| crystal | method | remark | log10 k_uni (s⁻¹) in the high-pressure limit at 200 °C | log10 k_uni (s⁻¹) in the high-pressure limit at 300 °C | log10 k_uni (s⁻¹) in the high-pressure limit at 400 °C |
|---|---|---|---|---|---|
| gas-phase reaction Zn(OMe)2 → ZnH(OMe) + HCHO | transition-state theory on r2SCAN-D4//PBE0-D3(BJ) | not checked against measurements | -3.3 | -0.4 | 1.6 |
| gas-phase reaction Zn(iPr)2 → ZnH(iPr) + propene | transition-state theory on r2SCAN-D4//PBE0-D3(BJ) | not checked against measurements | -5.5 | -2.2 | 0.1 |